transition-state theory on r2SCAN+rVV10 run on amorphous HfO2 with 6.7 OH per nm², reaction WCl5 → WCl4* + Cl*, 1.19 nm² cell, gas at 10 Pa (remark: this method missed its lab check on sticking probabilities; a higher saddle may lie on the way; one patch of a glass that a learned potential made; other bonds change too) finished: log10 of the reverse rate constant in s⁻¹ (250 °C) = 3.9
ωB97M-V//r2SCAN+rVV10 run on hydroxylated α-Al2O3(1-102), with 4.1 terminal OH and 4.1 bridging OH per nm², etch step *Al + *OH + HBr(g) → *Al-Br + H2O(g) (HBr turning OH into H2O), A = 1.22 nm² per surface cell (remark: not checked against measurements; a better way to the gas may need less; no saddle was found) finished: overall barrier (largest rise from any state to a later one, desorption included) = 1.52 eV
DFT (PBEsol) run on Ti substituting for Al at the Σ3 (111)[1-10] symmetric tilt grain boundary in CsCl-type RuAl, one solute atom per 0.62 nm² (remark: not checked against measurements; the fracture surfaces are metastable) finished: Rice-Wang change in the work of separation per solute atom (negative if embrittling) (solute at its most stable site on either fracture surface) = -0.36 eV
hybrid DFT (HSE06) run on HfO2/SiO2/(001) Si heterostructure, Si atom (bonded to 3 O at 1.62 to 1.67 Å and 1 Si at 2.39 Å; 1.3 Å from the defect's centre; 2.5 Å into the amorphous SiO2 from the Si/SiO2 interface at the channel's lower face) at an O vacancy (charge 0; 2.2 Å into the amorphous SiO2 from the Si/SiO2 interface at the channel's lower face) in a stack (remark: one small model of the interface) finished: intrinsic-atomic-orbital (IAO) charge of Si (ground state) = 1.35 e
ωB97X-D3(BJ) run on gaseous HfPh(OMe)3⁻, doublet, anion of: trimethoxo(phenyl)hafnium (remark: the ion is at best metastable) finished: largest O-Hf-O angle = 161 degrees
CCSD(T)//ωB97X-D3(BJ) run on cleavage of the Co(NO)–CO bond in gas-phase Co(CO)(NO) (remark: not checked against measurements; some of this molecule's thresholds have a large triples correction; a ground state's spin is unsure; lacks the spin-orbit correction) finished: bond dissociation energy at 0 K = 2.12 eV
ωB97M-V/SMD//B3LYP-D4 run on first transition state in the aqueous oxidation of the Ge-Si bond of Ge(SiH3)(OH)2-SiH3 (a cluster model of SiGe) by HO2⁻, no further explicit waters, etchant at 1 mol/L, multistep oxidation; at this point: Si-O forms finished: Ge-Si Wiberg bond order (bond to the leaving group) = 0.93, intrinsic atomic orbital charge on the central Ge = 0.83 e, intrinsic atomic orbital charge on the leaving Si = 0.44 e
LAK on r2SCAN geometries run on amorphous mixed oxide of indium, gallium and zinc in the atomic proportions 3:1:2, O atom (bonded to 2 In and 2 Zn; 3.21 Å from the defect) at an O vacancy (charge +2; the missing O was bonded to 3 In and 1 Zn; nearest metals In at 2.4 Å, In at 2.4 Å, In at 2.4 Å, Zn at 2.9 Å and In at 3.2 Å) (remark: such values missed their lab check; a learned potential made the glass) finished: quadrupole coupling C_Q of ¹⁷O = -2.07 MHz